{"formula": "CaPS3", "sg": "R-3, rhombohedral", "case": "neutral native calcium interstitial, 40-atom supercell", "xc": "RS-DDH", "remark": "doubtful", "total magnetic moment per cell [Bohr magnetons]": 2}
{"formula": "Nb4Mo(101) surface", "sg": "I4/m, tetragonal", "case": "d_slab = 8.8 Å", "xc": "optB88-vdW", "D(E) averaged from about 0.2 eV below to about 0.2 eV above EF [states/eV per atom]": 1.130}